Simulation summary

r2SCAN+rVV10 run on metal-ferroelectric-metal stack of (001)-oriented P4mm PbTiO3 and Rh(001) electrodes at zero bias, 17 cation planes thick, ending in TiO2, fcc Rh strained to fit the film, abrupt single-domain model (remark: not checked against measurements; carriers spilled into the film in r2SCAN+rVV10, so barriers and fields reflect a pinned band edge, not the interface) finished: OOP polarization at E = 0 for the atomic configuration at the center of the film = 74.5 μC/cm², electric displacement D at the film center = 72.6 μC/cm²